| Compound | Space group | Method | Remark | Result |
|---|---|---|---|---|
| Ca2FeBiO6 | C2/m | GGA-PBEsol | not the ground state | net magnetization 0.29 μB per atom |
| Sn2AsTeSe3 | C2 | r²SCAN | - | density ρ 5.577 g cm⁻³; average nearest-neighbor distance 2.715 Å; lattice constant a 13.80 Å; lattice constant b 8.256 Å; c 9.730 Å; β angle of the conventional unit cell 133.3 ° |